Calculated properties

amorphous form of Ga2O3, O atom (bonded to 3 Ga; 3.19 Å from the defect) at interstitial H (charge +1; as a hydroxyl; nearest metals Ga at 2.4 Å, Ga at 2.4 Å, Ga at 2.5 Å, Ga at 2.5 Å and Ga at 2.6 Å) by r²SCAN (remark: not checked against measurements; a learned potential made the glass; without the cell's charged background, about 0.2 eV higher per unit of positive charge; with the core hole its sign may differ) -> initial-state ΔBE(O 1s) vs. the O mean in the defect-free film -0.41 eV, initial-state O 1s core-level binding energy shift relative to the same atom in the defect-free structure 0.41 eV
amorphous InGaZnO_x (In/Ga/Zn molar ratio 3/2/1), O atom (bonded to 1 In and 2 Ga; 2.80 Å from the defect) at interstitial H (charge -1; as a hydroxyl; nearest metals Ga at 2.3 Å, Zn at 2.6 Å, In at 2.7 Å, Ga at 2.7 Å and Ga at 3.0 Å) by r²SCAN (remark: not checked against measurements; a learned potential made the glass; it may ionize in a larger cell; metals trap two of the electrons, and in HSE06 such forms are almost never as stable as charge +1; without the cell's charged background, about 0.2 eV higher per unit of positive charge; with the core hole its sign may differ) -> initial-state ΔBE(O 1s) vs. the O mean in the defect-free film 0.64 eV, initial-state O 1s core-level binding energy shift relative to the same atom in the defect-free structure 0.44 eV
amorphous In-Zn-O with In:Zn = 1:1, O atom (neighbours Zn at 1.90 Å (which has 4 O), Zn at 1.97 Å (4 O), Zn at 2.01 Å (4 O), In at 2.07 Å (5 O); 2.3 Å from the defect) at an O vacancy (charge +2; the missing O was bonded to 2 In and 2 Zn; nearest metals In at 2.2 Å, Zn at 2.3 Å, Zn at 2.5 Å, In at 2.7 Å and Zn at 2.9 Å) by r²SCAN (remark: not checked against measurements; a learned potential made the glass; includes a lasting rearrangement of the glass; without the cell's charged background, about 0.2 eV higher per unit of positive charge; with the core hole its sign may differ) -> initial-state ΔBE(O 1s) vs. the O mean in the defect-free film 0.26 eV, initial-state O 1s core-level binding energy shift relative to the same atom in the defect-free structure 0.35 eV
amorphous Ga-Zn-O with Ga:Zn = 2:1, O atom (bonded to 3 Ga; 2.83 Å from the defect) at interstitial H (charge +1; as a hydroxyl; nearest metals Ga at 2.4 Å, Zn at 2.4 Å, Ga at 2.6 Å, Ga at 3.1 Å and Ga at 3.3 Å) by r²SCAN (remark: not checked against measurements; a learned potential made the glass; without the cell's charged background, about 0.2 eV higher per unit of positive charge; with the core hole its sign may differ) -> initial-state ΔBE(O 1s) vs. the O mean in the defect-free film 0.63 eV, initial-state O 1s core-level binding energy shift relative to the same atom in the defect-free structure 0.00 eV
amorphous Ga-Zn-O with Ga:Zn = 1:1, O atom (bonded to 4 Zn; 3.72 Å from the defect) at an O vacancy (charge +2; the missing O was bonded to 3 Ga; nearest metals Ga at 1.8 Å, Ga at 1.8 Å, Ga at 2.3 Å, Zn at 3.3 Å and Zn at 3.4 Å) by r²SCAN (remark: not checked against measurements; a learned potential made the glass; includes a lasting rearrangement of the glass; without the cell's charged background, about 0.2 eV higher per unit of positive charge; with the core hole its sign may differ) -> initial-state ΔBE(O 1s) vs. the O mean in the defect-free film -0.29 eV, initial-state O 1s core-level binding energy shift relative to the same atom in the defect-free structure -0.15 eV
amorphous In-Zn oxide (In:Zn = 1:5), O atom (bonded to 1 In and 3 Zn; 2.87 Å from the defect) at an O vacancy (charge +2; the missing O was bonded to 2 In and 2 Zn; nearest metals Zn at 2.0 Å, In at 2.4 Å, Zn at 2.6 Å, In at 2.9 Å and Zn at 3.3 Å) by r²SCAN (remark: not checked against measurements; a learned potential made the glass; without the cell's charged background, about 0.2 eV higher per unit of positive charge; with the core hole its sign may differ) -> initial-state ΔBE(O 1s) vs. the O mean in the defect-free film 0.44 eV, initial-state O 1s core-level binding energy shift relative to the same atom in the defect-free structure 0.18 eV
amorphous InGaZnO_x (In/Ga/Zn molar ratio 1/1/2), O atom (bonded to 2 In and 1 Zn; to 2 In and 2 Zn without the defect; 3.93 Å from the defect) at interstitial H (charge -1; as a hydroxyl; nearest metals Zn at 2.4 Å, Zn at 2.4 Å, Zn at 2.5 Å, Zn at 2.8 Å and In at 2.9 Å) by r²SCAN (remark: not checked against measurements; a learned potential made the glass; it may ionize in a larger cell; metals trap two of the electrons, and in HSE06 such forms are almost never as stable as charge +1; includes a lasting rearrangement of the glass; without the cell's charged background, about 0.2 eV higher per unit of positive charge; with the core hole its sign may differ) -> initial-state ΔBE(O 1s) vs. the O mean in the defect-free film -0.37 eV, initial-state O 1s core-level binding energy shift relative to the same atom in the defect-free structure -0.19 eV
amorphous In-Zn-O with In:Zn = 2:1, O atom (bonded to 2 In and 2 Zn; 3.54 Å from the defect) (the lower in shift of 2 such) at an O vacancy holding two H (charge +2; as one H on metal and a hydroxyl; the missing O was bonded to 4 In; nearest metals In at 2.1 Å, In at 2.3 Å, In at 2.3 Å, In at 2.7 Å and Zn at 3.7 Å) by r²SCAN (remark: not checked against measurements; a learned potential made the glass; without the cell's charged background, about 0.2 eV higher per unit of positive charge; with the core hole its sign may differ) -> initial-state ΔBE(O 1s) vs. the O mean in the defect-free film 0.28 eV, initial-state O 1s core-level binding energy shift relative to the same atom in the defect-free structure 0.04 eV
amorphous In-Zn-O with In:Zn = 1:2, O atom (bonded to 1 In and 3 Zn; 2.26 Å from the defect) at an O vacancy holding two H (charge +2; as one H on metal and a hydroxyl; the missing O was bonded to 2 In and 2 Zn; nearest metals Zn at 1.9 Å, In at 2.4 Å, Zn at 2.7 Å, In at 2.7 Å and Zn at 3.1 Å) by r²SCAN (remark: not checked against measurements; a learned potential made the glass; without the cell's charged background, about 0.2 eV higher per unit of positive charge; with the core hole its sign may differ) -> initial-state ΔBE(O 1s) vs. the O mean in the defect-free film 0.51 eV, initial-state O 1s core-level binding energy shift relative to the same atom in the defect-free structure 0.34 eV
amorphous InGaZnO_x (In/Ga/Zn molar ratio 2/1/2), O atom (bonded to 3 In; 3.72 Å from the defect) at an O vacancy (charge +2; the missing O was bonded to 2 In and 1 Zn; nearest metals In at 1.7 Å, In at 2.4 Å, Zn at 2.8 Å, Ga at 3.1 Å and Zn at 3.5 Å) by r²SCAN (remark: not checked against measurements; a learned potential made the glass; without the cell's charged background, about 0.2 eV higher per unit of positive charge; with the core hole its sign may differ) -> initial-state ΔBE(O 1s) vs. the O mean in the defect-free film -0.10 eV, initial-state O 1s core-level binding energy shift relative to the same atom in the defect-free structure 0.27 eV
amorphous form of In2O3, O atom (bonded to 4 In; 3.64 Å from the defect) at interstitial H (charge -1; as a hydroxyl; nearest metals In at 2.4 Å, In at 2.5 Å, In at 2.7 Å, In at 2.9 Å and In at 2.9 Å) by r²SCAN (remark: not checked against measurements; a learned potential made the glass; it may ionize in a larger cell; metals trap two of the electrons, and in HSE06 such forms are almost never as stable as charge +1; includes a lasting rearrangement of the glass; without the cell's charged background, about 0.2 eV higher per unit of positive charge; with the core hole its sign may differ) -> initial-state ΔBE(O 1s) vs. the O mean in the defect-free film 0.51 eV, initial-state O 1s core-level binding energy shift relative to the same atom in the defect-free structure 0.24 eV
amorphous In-Ga-Zn oxide (In:Ga:Zn = 3:1:2), O atom (bonded to 2 In and 1 Ga; 3.22 Å from the defect) at an O vacancy holding two H (charge +2; as one H on metal and a hydroxyl; the missing O was bonded to 1 In and 2 Zn; nearest metals Zn at 1.9 Å, Zn at 2.0 Å, In at 2.1 Å, In at 3.3 Å and Ga at 3.4 Å) by r²SCAN (remark: not checked against measurements; a learned potential made the glass; without the cell's charged background, about 0.2 eV higher per unit of positive charge; with the core hole its sign may differ) -> initial-state ΔBE(O 1s) vs. the O mean in the defect-free film 0.12 eV, initial-state O 1s core-level binding energy shift relative to the same atom in the defect-free structure 0.02 eV
amorphous In-Zn-O with In:Zn = 1:3, O atom (bonded to 1 In and 4 Zn; 3.26 Å from the defect) at an O vacancy (charge 0; the missing O was bonded to 1 In and 3 Zn; nearest metals In at 1.7 Å, Zn at 1.8 Å, Zn at 2.1 Å, Zn at 2.5 Å and In at 3.3 Å) by r²SCAN (remark: not checked against measurements; a learned potential made the glass; it may ionize in a larger cell; with the core hole its sign may differ) -> initial-state ΔBE(O 1s) vs. the O mean in the defect-free film 0.03 eV, initial-state O 1s core-level binding energy shift relative to the same atom in the defect-free structure -0.12 eV
amorphous In-Ga oxide (In:Ga = 1:2), O atom (bonded to 3 Ga; 3.11 Å from the defect) at an O vacancy (charge +2; the missing O was bonded to 3 Ga; nearest metals Ga at 1.9 Å, Ga at 2.2 Å, Ga at 2.6 Å, In at 2.8 Å and Ga at 3.1 Å) by r²SCAN (remark: not checked against measurements; a learned potential made the glass; includes a lasting rearrangement of the glass; without the cell's charged background, about 0.2 eV higher per unit of positive charge; with the core hole its sign may differ) -> initial-state ΔBE(O 1s) vs. the O mean in the defect-free film 0.26 eV, initial-state O 1s core-level binding energy shift relative to the same atom in the defect-free structure 0.01 eV
amorphous In-Ga oxide (In:Ga = 1:5), O atom (bonded to 3 Ga; 2.51 Å from the defect) at an O vacancy holding two H (charge 0; as two H on metals; the missing O was bonded to 1 In and 2 Ga; nearest metals Ga at 1.6 Å, Ga at 2.1 Å, In at 2.4 Å, Ga at 3.2 Å and Ga at 3.6 Å) by r²SCAN (remark: not checked against measurements; a learned potential made the glass; with the core hole its sign may differ) -> initial-state ΔBE(O 1s) vs. the O mean in the defect-free film -0.52 eV, initial-state O 1s core-level binding energy shift relative to the same atom in the defect-free structure -0.07 eV
amorphous InGaZnO_x (In/Ga/Zn molar ratio 1/4/1), O atom (bonded to 1 In and 2 Ga; 3.25 Å from the defect) at an O vacancy (charge +2; the missing O was bonded to 2 In and 1 Ga; nearest metals In at 2.3 Å, Ga at 2.7 Å, In at 2.8 Å, Ga at 3.1 Å and Ga at 3.3 Å) by r²SCAN (remark: not checked against measurements; a learned potential made the glass; without the cell's charged background, about 0.2 eV higher per unit of positive charge; with the core hole its sign may differ) -> initial-state ΔBE(O 1s) vs. the O mean in the defect-free film 0.12 eV, initial-state O 1s core-level binding energy shift relative to the same atom in the defect-free structure 0.03 eV
amorphous In-Ga-O with In:Ga = 3:1, O atom (bonded to 4 In; 3.02 Å from the defect) at an O vacancy (charge +2; the missing O was bonded to 4 In; nearest metals In at 2.1 Å, In at 2.2 Å, In at 2.4 Å, In at 2.6 Å and In at 3.5 Å) by r²SCAN (remark: not checked against measurements; a learned potential made the glass; the structure isn't a minimum in HSE06; without the cell's charged background, about 0.2 eV higher per unit of positive charge; with the core hole its sign may differ) -> initial-state ΔBE(O 1s) vs. the O mean in the defect-free film 0.36 eV, initial-state O 1s core-level binding energy shift relative to the same atom in the defect-free structure -0.07 eV
amorphous InGaZnO_x (In/Ga/Zn molar ratio 2/3/1), O atom (bonded to 2 Ga and 1 Zn; 2.92 Å from the defect) at interstitial H (charge -1; as H on metal; nearest metals Zn at 1.6 Å, Zn at 1.8 Å, In at 2.6 Å, Ga at 3.1 Å and Ga at 3.4 Å) by r²SCAN (remark: not checked against measurements; a learned potential made the glass; usually not the lowest form at this charge; includes a lasting rearrangement of the glass; without the cell's charged background, about 0.2 eV higher per unit of positive charge; with the core hole its sign may differ) -> initial-state ΔBE(O 1s) vs. the O mean in the defect-free film 0.04 eV, initial-state O 1s core-level binding energy shift relative to the same atom in the defect-free structure 0.17 eV
amorphous InGaZnO_x (In/Ga/Zn molar ratio 5/1/6), O atom (bonded to 1 In, 1 Ga and 1 Zn; to 1 In, 1 Ga and 2 Zn without the defect; 1.94 Å from the defect) at an O vacancy holding one H (charge +1; as H on metal; the missing O was bonded to 2 In and 2 Zn; nearest metals Zn at 2.0 Å, In at 2.1 Å, In at 2.1 Å, Ga at 3.7 Å and Ga at 3.7 Å) by r²SCAN (remark: not checked against measurements; a learned potential made the glass; includes a lasting rearrangement of the glass; without the cell's charged background, about 0.2 eV higher per unit of positive charge; with the core hole its sign may differ) -> initial-state ΔBE(O 1s) vs. the O mean in the defect-free film 0.18 eV, initial-state O 1s core-level binding energy shift relative to the same atom in the defect-free structure -0.01 eV
amorphous In-Ga-Zn oxide (In:Ga:Zn = 1:2:1), O atom (bonded to 4 In; 3.28 Å from the defect) at an O vacancy with one H 2.3 Å away (charge -1; as H on metal; the missing O was bonded to 1 In, 2 Ga and 1 Zn; the metals nearest to the vacant site are Ga at 1.6 Å, In at 1.7 Å, Ga at 2.5 Å, Zn at 2.6 Å and In at 3.7 Å) by r²SCAN (remark: not checked against measurements; a learned potential made the glass; metals trap two of the electrons, and in HSE06 such forms are almost never as stable as charge +1; without the cell's charged background, about 0.2 eV higher per unit of positive charge; with the core hole its sign may differ) -> initial-state ΔBE(O 1s) vs. the O mean in the defect-free film -0.10 eV, initial-state O 1s core-level binding energy shift relative to the same atom in the defect-free structure -0.07 eV
amorphous Ga-Zn-O with Ga:Zn = 5:1, O vacancy (charge +2) by r²SCAN (remark: not checked against measurements; a learned potential made the glass; without the cell's charged background, about 0.2 eV higher per unit of positive charge; with the core hole its sign may differ; some sites include a lasting rearrangement of the glass) -> site-averaged initial-state chemical shift of the O 1s binding energy (mean for neighbouring O atoms up to 4 Å from the defect, relative to their own defect-free values, 35 defect sites) 0.19 eV, ΔBE(O 1s) (initial state, with defect minus without for the same atoms, mean over O at r ≤ 4 Å from the defect, min over 35 sites) -0.29 eV, initial-state O 1s binding energy shift (averaged over O atoms within 4 Å of the defect, relative to the same atoms in the defect-free structure, maximum of 35 sites) 0.46 eV
amorphous In-Ga-O with In:Ga = 2:1, O atom (bonded to 2 In and 1 Ga; 3.13 Å from the defect) at interstitial H (charge -1; as a hydroxyl; nearest metals In at 2.6 Å, In at 2.6 Å, In at 2.6 Å, Ga at 2.8 Å and In at 2.9 Å) by r²SCAN (remark: not checked against measurements; a learned potential made the glass; it may ionize in a larger cell; metals trap two of the electrons, and in HSE06 such forms are almost never as stable as charge +1; without the cell's charged background, about 0.2 eV higher per unit of positive charge; with the core hole its sign may differ) -> initial-state ΔBE(O 1s) vs. the O mean in the defect-free film -0.26 eV, initial-state O 1s core-level binding energy shift relative to the same atom in the defect-free structure -0.30 eV
amorphous Ga-Zn-O with Ga:Zn = 1:5, O atom (bonded to 4 Zn; 3.42 Å from the defect) at interstitial H (charge +1; as a hydroxyl; nearest metals Zn at 2.3 Å, Zn at 2.4 Å, Zn at 2.4 Å, Ga at 2.6 Å and Zn at 3.1 Å) by r²SCAN (remark: not checked against measurements; a learned potential made the glass; includes a lasting rearrangement of the glass; without the cell's charged background, about 0.2 eV higher per unit of positive charge; with the core hole its sign may differ) -> initial-state ΔBE(O 1s) vs. the O mean in the defect-free film 0.47 eV, initial-state O 1s core-level binding energy shift relative to the same atom in the defect-free structure 0.32 eV
amorphous In-Ga-O with In:Ga = 1:1, O atom (bonded to 3 In and 1 Ga; 2.89 Å from the defect) at interstitial H (charge -1; as a hydroxyl; nearest metals Ga at 2.6 Å, In at 2.7 Å, In at 2.9 Å, In at 2.9 Å and Ga at 2.9 Å) by r²SCAN (remark: not checked against measurements; a learned potential made the glass; metals trap two of the electrons, and in HSE06 such forms are almost never as stable as charge +1; without the cell's charged background, about 0.2 eV higher per unit of positive charge; with the core hole its sign may differ) -> initial-state ΔBE(O 1s) vs. the O mean in the defect-free film 0.48 eV, initial-state O 1s core-level binding energy shift relative to the same atom in the defect-free structure -0.27 eV